{"formula": "B2 FeCo (110) surface", "case": "slab: large", "xc": "r2SCAN meta-GGA", "adsorption energy of O by r2SCAN [eV]": -0.87}